A Ga atom (bonded to 4 O; 3.26 Å from the defect) at an O vacancy (charge +2; the missing O was bonded to 1 In and 3 Zn; nearest metals Zn at 1.9 Å, Zn at 2.1 Å, In at 2.6 Å, Zn at 2.9 Å and Ga at 3.3 Å) in amorphous InGaZnO4 cooled from the melt at 270 K/ps was studied in LAK on r²SCAN geometries (remark: such values missed their lab check; a learned potential made the glass; includes a lasting rearrangement of the glass; the sign means little, as η is near 1), where its quadrupole interaction constant C_Q of the ⁷¹Ga nucleus equals -15.7 MHz.